In2S3 (I41/amd), start: r²SCAN, carriers: electrons by G0W0@r2SCAN, with spin-orbit coupling where it matters, at 300 K → DOS mass of electrons mde from G0W0 quasiparticle bands 0.18 m_e
SrAgP (P63/mmc), start: r²SCAN, carriers: electrons by G0W0@r2SCAN, with spin-orbit coupling where it matters, at 300 K → DOS mass of electrons mde from G0W0 quasiparticle bands 0.11 m_e
In2Te8Zn5 (I-4m2), start: r²SCAN, carriers: electrons by G0W0@r2SCAN, with spin-orbit coupling where it matters, at 300 K → DOS mass of electrons mde from G0W0 quasiparticle bands 0.21 m_e